Ga3AlSe2S2 (P3m1), neutral Ga-on-Al antisite, 32-atom cell / HISS / calculated largest gap near EF 2.271 eV / calculated highest occupied to lowest unoccupied eigenvalue gap 2.271 eV
WCl3Br (C2/m) / LDA / calculated largest gap near EF 0.778 eV / calculated highest occupied to lowest unoccupied eigenvalue gap 0.000 eV
LaCu3S3 (R-3) / r²SCAN+D3(BJ) / calculated largest gap near EF 1.396 eV / calculated highest occupied to lowest unoccupied eigenvalue gap 1.396 eV
IGZO (Cmcm, no. 63) / B3LYP / calculated largest gap near EF 3.061 eV / calculated highest occupied to lowest unoccupied eigenvalue gap 3.061 eV; vs experimental value: InGaZnO4 (R-3m): band gap = 3.5 eV (single crystal)